compound, functional, remark, "ΔE_seg (reference: most stable solute site in bulk Ir, negative = segregation favored) [eV]"
Cu diffusion along the Σ5 (210)[001] symmetric tilt grain boundary in fcc Ir, GGA-PBEsol, the same calculation in r2SCAN missed its lab check, -0.20